Calculated properties

When TaNb4Se2S2 [C2/m, monoclinic] is calculated with DFT-HSE06 (remark: doubtful: it includes the strain energy of another functional's geometry), the formation enthalpy is -0.92 eV/atom.